| Compound | Symmetry | Case | Theory | Remark | Result |
|---|---|---|---|---|---|
| CuPt-ordered InAs0.5P0.5 (01-18) | - | In2AsP-terminated, with In2AsP beneath, from the bulk band edges | DFT-HSE06 | - | electron affinity χ 4.47 eV |
| alpha-quartz silica | P3221 | As_Si–B_Si | DFT-HSE06 | the host may rearrange around As_Si–B_Si(-2) | binding energy E_b (E_F at the CBM, energy cost of separating the pair) -0.50 eV |
| V2TaO6 | P42/mnm | - | DFT-r2SCAN | - | formation energy -2.83 eV atom⁻¹ |
| 4H-silicon carbide | - | Al_Si–O_C | DFT-r2SCAN | - | binding energy E_b ((Al_Si-O_C) (q = +1) from Al_Si (q = -1) + O_C (q = +2), energy cost of separating the pair) 1.79 eV; binding energy E_b ((Al_Si-O_C) (q = 0) from Al_Si (q = -1) + O_C (q = +1), energy cost of separating the pair) 1.31 eV; binding energy E_b ((Al_Si-O_C) (q = -1) from Al_Si (q = -1) + O_C (q = 0), energy cost of separating the pair) 0.81 eV |
| C18H12CuKN2O2 (001) | P-1 | terminated by H (out of CH), with H, H (out of CH), C, C, C, C (out of CH), 2 H, C, C (out of CH) and CH beneath | r2SCAN+rVV10 | - | azimuthally averaged tensile surface stress 0.1 N/m |
| Sr2NbN3 | C2/c | V on Nb's site | r2SCAN with HSE06 band edges | further charges may be stable | number of unpaired spins in charge state +4 0.00; number of unpaired spins in charge state +1 1; number of unpaired spins in charge state 0 0.00; number of unpaired spins in charge state -1 1 |
| ferroelectric lithium tantalate | R3c | Hf_Li | r2SCAN with HSE06 band edges | further charges may be stable | number of unpaired spins in charge state +3 0.00; number of unpaired spins in charge state +2 1 |
| Ga4BaO7 (10-11) | P63/m | O-terminated, with O and Ga beneath, from the bulk band edges | DFT-r2SCAN | - | electron affinity χ 3.02 eV |
| TiGeO4 | I-4m2 | (101) surface, ending in O over Ge, from the bulk band edges | DFT-r2SCAN | - | ionization potential (IP) 7.74 eV |
| ZnCd2Hg2Se5 | I-4m2 | Va_Se, Wyckoff position 2c at (0, 0.5, 0.25) | DD-RSH-CAM | - | (0/+2) thermodynamic transition level above the valence band edge 0.86 eV; (0/+2) thermodynamic transition level below the conduction band edge 0.23 eV |
| TiTaTe4 | P2/m | - | r2SCAN+rVV10 | - | E_exfol 22.9 meV Å⁻²; E_exf 93 meV per atom; single-layer electronic density of states at the Fermi energy 0.51 per eV per atom; single-layer work function Φ 4.65 eV; vertical distance between the top and bottom atoms of a layer 3.52 Å |
| monoclinic HfO2 | P21/c | Sc on Hf's site next to Sr on Hf's site | DFT-r2SCAN | the host may rearrange around Sc_Hf–Sr_Hf(0); the host may rearrange around Sc_Hf–Sr_Hf(-1) | (-1/0) thermodynamic transition level above the valence band edge 0.25 eV |
| CaInF5 | C2/c | In on Ca's site | r2SCAN with HSE06 band edges | - | FWHM at 300 K of the luminescence from hole capture by a centre of charge -1 0.81 eV |
| Ga4CaBaO8 | Imm2 | Ga_Ca | r2SCAN with HSE06 band edges | - | (-1/+1) thermodynamic transition level above the valence band edge 3.97 eV; (-1/+1) thermodynamic transition level below the conduction band edge 0.95 eV |
| ZnMg2O3 | Cmc21 | Li_Mg | r2SCAN with HSE06 band edges | further charges may be stable | (-1/0) thermodynamic transition level above the valence band edge 1.52 eV; (-1/0) thermodynamic transition level below the conduction band edge 2.78 eV |
| Bi3Ca5F | I4/mcm | - | r2SCAN+rVV10 with HSE06 band edges | - | p-type pinning level above the valence band edge -0.95 eV; n-type Fermi-level limit below the conduction band edge -0.61 eV |
| Na3AsS3 | P213 | S vacancy, in the growth that favours it most | r2SCAN with HSE06 band edges | - | formation energy in the +2 charge state with the Fermi level at the valence band maximum -0.83 eV; formation energy in the +1 charge state with the Fermi level at the valence band maximum -0.38 eV; formation energy in the 0 charge state with the Fermi level at the valence band maximum 1.39 eV |
| LaSbO4 | P21/c | (100) surface, ending in O over La, from the bulk band edges | DFT-HSE06 | - | ionization potential (IP) 6.57 eV |
| SnRh2MgO6 (0001) | R3 | Rh-terminated, with 3 O and Mg beneath | DFT-r2SCAN | - | work function 5.66 eV |
| diamond cubic silicon | Fd-3m | Ge_Si–Fe_i | DFT-HSE06 | - | binding energy E_b (E_F at the VBM, energy cost of separating the pair) -0.01 eV; binding energy E_b (E_F at midgap, energy cost of separating the pair) -0.01 eV; binding energy E_b (E_F at the CBM, energy cost of separating the pair) -0.04 eV; binding energy E_b (neutral pair from neutral constituents, energy cost of separating the pair) -0.04 eV |
| AlCu2BS4 | I-4 | N_S | DD-RSH-CAM | - | (-1/0) thermodynamic transition level above the valence band edge 1.25 eV; (-1/0) thermodynamic transition level below the conduction band edge 2.33 eV |
| Ca0.625Y0.375VO3 | Pnma | random alloy | r2SCAN+U | - | atomic volume 10.9 Å³ per atom |
| Ta2CTeSe | P3m1 | - | r2SCAN+rVV10 | - | NN Ta–C separation 2.23 Å; NN Ta–Se separation 2.61 Å; NN Ta–Te separation 2.82 Å |
| Ag2GeO3 (silver metagermanate) | P212121 | (011) face, terminated by a half layer of Ag, with Ag beneath, from the bulk band edges | DFT-r2SCAN | - | ionization potential (IP) 5.60 eV |